r²SCAN+rVV10 run on hydrogenated amorphous SiCN with 39 atomic percent hydrogen (simulated as Si36N22C28H54), reaction Si-C + HF → Si-F + H-C of one molecule with one Si-C bond, at one 1.85 Å bond picked as typical, with the attacked Si bonded to 1 H, 1 N and 2 C, and the leaving C to 1 H and 3 Si at angles of 106°, 110° and 116° to the bond, in the product (remark: the glass is a bond-switching model) finished: distance between the attacked Si and the leaving C = 2.82 Å, distance between the attacked Si and the F of the molecule = 1.62 Å, distance between the attacking molecule's fluorine and the transferring hydrogen = 3.56 Å, r(leaving C···transferred H) = 1.08 Å
r²SCAN+rVV10 run on OSG (SiCOH) with a Si-CH2-Si to Si-O-Si ratio of 1:3 (Si32C16O48H32 cell), reaction Si-C + HCl → Si-Cl + H-C of one molecule with one Si-C bond, pre-reaction complex at one representative 1.84 Å Si–C bond, attacked Si coordinated by 3 O and 1 C, leaving C by 2 H and 2 Si at 105°, 106° and 132° to that bond (remark: the glass is a bond-switching model) finished: distance between the attacked Si and the leaving C = 1.84 Å, distance between the attacked Si and the Cl of the molecule = 4.73 Å, distance between the attacking molecule's chlorine and the transferring hydrogen = 1.29 Å, r(leaving C···transferred H) = 3.90 Å
r²SCAN+rVV10 run on amorphous SiC:H with a hydrogen content of 42 at.% (simulation cell Si40C44H60), reaction Si-CH3 + HCl → Si-Cl + CH4 of one molecule with one Si-CH3 bond, at one 1.87 Å bond picked for a low transition state, with the attacked Si bonded to 1 H and 3 C, and the leaving C to 3 H and 1 Si at angles of 107°, 112° and 114° to the bond, with the molecule beside it, before it reacts (remark: the glass is a bond-switching model) finished: distance between the attacked Si and the leaving C = 1.88 Å, distance between the attacked Si and the Cl of the molecule = 3.36 Å, distance between the attacking molecule's chlorine and the transferring hydrogen = 1.28 Å, r(leaving C···transferred H) = 2.77 Å
r²SCAN+rVV10 run on organosilicate glass (SiCOH) with one methyl group to each Si (modelled as Si22C22O33H66), reaction Si-CH3 + H2O → Si-OH + CH4 of one molecule with one Si-CH3 bond, at one 1.84 Å bond picked as typical, with the attacked Si bonded to 3 O and 1 C, and the leaving C to 3 H and 1 Si at angles of 109°, 112° and 112° to the bond, with the molecule beside it, before it reacts (remark: the glass is a bond-switching model) finished: distance between the attacked Si and the leaving C = 1.84 Å, distance between the attacked Si and the O of the molecule = 3.15 Å, distance between the attacking molecule's oxygen and the transferring hydrogen = 0.97 Å, r(leaving C···transferred H) = 3.25 Å
r²SCAN+rVV10 run on Si27C18O45H54 supercell representing low-k OSG (SiCOH) with 2 terminal methyls per 3 Si, reaction Si-CH3 + HBr → Si-Br + CH4 of one molecule with one Si-CH3 bond, at one 1.85 Å bond picked for a low product, with the attacked Si bonded to 3 O and 1 C, and the leaving C to 3 H and 1 Si at angles of 111°, 111° and 111° to the bond, with the molecule beside it, before it reacts (remark: the glass is a bond-switching model) finished: distance between the attacked Si and the leaving C = 1.84 Å, distance between the attacked Si and the Br of the molecule = 4.01 Å, distance between the attacking molecule's bromine and the transferring hydrogen = 1.44 Å, r(leaving C···transferred H) = 2.85 Å
r²SCAN+rVV10 run on hydrogenated amorphous SiCN with 21 atomic percent hydrogen (simulated as Si46N32C26H28), reaction Si-C + NH3 → Si-NH2 + H-C of one molecule with one Si-C bond, at one 1.91 Å bond picked as typical, with the attacked Si bonded to 2 N and 2 C, and the leaving C to 4 Si at angles of 98°, 118° and 137° to the bond, with the molecule beside it, before it reacts (remark: the glass is a bond-switching model) finished: distance between the attacked Si and the leaving C = 1.91 Å, distance between the attacked Si and the N of the molecule = 4.88 Å, distance between the attacking molecule's nitrogen and the transferring hydrogen = 1.02 Å, r(leaving C···transferred H) = 5.47 Å